Simulation summary

DFT (PBEsol) gives a neutral Hf-on-Zr antisite in a sheet of Hf2ZrSeS5 (36-atom cell) a height between the outermost atoms of 3.062 Å, a mean outward shift of the defect site's first shell of neighbours of -0.017 Å and a largest shift of a host atom of 0.023 Å.
GFN1-xTB (tight binding) predicts that rhombohedral Ge5Si9 (space group R3m) has an elastic constant C13 of 44.83 GPa, an elastic constant C33 of 146.9 GPa, an elastic constant C44 of 36.72 GPa, a Poisson's ratio (Hill average) of 0.278 and a Vickers hardness (empirical estimate) of 6.248 GPa.
RPBE gives a neutral Va(O) center (site 2 of 4) in monoclinic LaNb2O8Y (space group C2) (pure-element reservoirs, 24-atom supercell) (remark: doubtful: it includes the strain energy of another functional's geometry) a formation energy of 5.31 eV.
DFT (PBE) predicts that rhombohedral CNTaTi (11-20) (space group R3m) (7.7 Å slab) has a work function of 3.63 eV.
PBE+U predicts that TiGeO4 (space group Cmmm) has a hole mass (harmonic mean over directions) of 1.733 m_e.
DFT (PBEsol) gives a (001) slab of CoPd (thickness ≈ 9 Å, indexed as {311} in the underlying cubic cell, Ir substituted for the outermost Pd) a magnetic moment of 1.08 μB/atom.
DFT (PBEsol) gives a neutral Va(Pd) center (8-fold site) in hexagonal LaPd5 (space group P6/mmm) (36-atom supercell) a mean outward shift of the defect site's first shell of neighbours of -0.092 Å and a largest shift of a host atom of 0.144 Å.
r²SCAN+rVV10 predicts that a N(O) center (1-fold site) in cubic O8SiSnZn4 (space group F-43m) (1 out of 32) has a net spin moment of the cell of 1 μB and a largest spin moment on one atom of 0.393 μB.
PBE+D3(BJ) gives a 2D form of rhombohedral BiSbSeTe2 (space group R3m) (2-layer-thick film) (remark: doubtful) an electron affinity of 4.99 eV.
DFT-LDA predicts that the (001) face of cubic lithium (Li) (space group Fm-3m) (19.4 Å slab) has a density of states within about 0.2 eV of the Fermi level of 0.422 states/eV per atom.
r²SCAN+rVV10 predicts that a neutral Ni vacancy in Ni2GeO4 (space group Fd-3m) (28-atom cell) has a net spin moment of the cell of 12 μB and a largest spin moment on one atom of 1.612 μB.
DFT (PBEsol) gives Sc4InN5 (space group C2/m) a lowest optical phonon at the zone centre (negative if imaginary) of 127.5 cm⁻¹.
PBEsol+D3(BJ) predicts that tetragonal Au2Ca2Pb (100) (space group P4/mbm) (7.9 Å slab) (remark: doubtful: it includes the strain energy of another functional's geometry) has a surface energy of 1.38 J/m2.
SevenNet-l3i5 (machine-learned potential) predicts that a 2D form of hexagonal NbOSe (space group P63mc) (1L) (remark: doubtful: it includes the strain energy of another functional's geometry) has a formation energy of -1.26 eV/atom.
HSE06 hybrid DFT predicts that monoclinic Ge2N8Si3Zr (space group Pm) has a computed widest gap near the Fermi level of 3.832 eV and a computed gap between filled and empty levels of 3.832 eV.
HSE03 predicts that trigonal Ge2SSe2Sn (11-20) (space group P3m1) (7.9 Å slab) has a computed band gap of 1.13 eV.
r²SCAN+D3(BJ) gives a neutral Li(i) center in hexagonal Ga2SeTe (space group P-6m2) (pure-element reservoirs, 32-atom supercell) (remark: doubtful) a formation energy of -0.57 eV.
DFT (PBEsol) gives monoclinic AlAsGa2P2 (space group Cm) a lattice constant a of 12.94 Å, a lattice constant b of 3.905 Å, a lattice constant c of 5.518 Å, a density of 3.992 g/cm³, a mean distance to the nearest neighbour of 2.372 Å and a β of the conventional cell of 115.2 °.
DFT (PBE) gives hexagonal AgGeTi (10-10) (space group P-62m) (11.7 Å slab) a surface energy of 1.26 J/m2.
r2SCAN meta-GGA predicts that a neutral Va(S) center in tetragonal CuS2Zn (space group P-4m2) (32-atom supercell) has a mean outward shift of the defect site's first shell of neighbours of 0.536 Å and a largest shift of a host atom of 0.540 Å.
PBE+rVV10L gives tetragonal CaNiP2Zn (100) (space group I-4m2) (5.8 Å slab) (remark: doubtful: it includes the strain energy of another functional's geometry) a surface energy of 0.99 J/m2.
r²SCAN+rVV10 gives a neutral Te(Se) center (site 1 of 4) in trigonal MoSe2Te2W (space group P3m1) (48-atom supercell) a mean outward shift of the defect site's first shell of neighbours of 0.063 Å and a largest shift of a host atom of 0.068 Å.
DFT (PBEsol) gives a neutral Ca vacancy in CaTaFe4 (space group F-43m) (24-atom cell, from the pure elements) a formation energy of 1.27 eV.
DFT (PBEsol) gives α-potassium bifluoride (100) (5.6 Å slab) a computed smallest direct gap of 7.032 eV.